LaAuO₂ (space group P-6m2, #187); PBE; density: 8.156 g/cm³; mean distance to the nearest neighbour: 2.393 Å; lattice constant a: 4.251 Å; lattice constant c: 4.786 Å; mean distance from the Au site to its 5 nearest neighbours: 2.430 Å